Simulation summary

With transition-state theory on r2SCAN+rVV10, we obtain for the reaction [C2H3O2]* + Mo(C6H6)2 → [C2H3O2]Mo(C6H6)* + C6H6 at a full inhibitor layer of acetic acid (bound by AcOH + OH* → C2H3O2* + H2O; 3.4 per nm²) on amorphous SiO2 with 4.1×10¹⁴ OH/cm² (1.45 nm² periodic slab, gas held at 10 Pa) (remark: not checked against measurements; from a constrained structure, not a true saddle; one patch of a glass that a learned potential made; the slab has a lower form; with estimated vibrations) an Ea(from adsorbed state, 250 °C) in the Arrhenius rate law of 1.99 eV, a log10 of the first-order pre-exponential factor for reaction of the adsorbed species in s⁻¹ at 250 °C of 12.0 and a log10 of the surface reaction rate constant relative to the adsorbed state, k in s⁻¹, T = 250 °C of -7.1.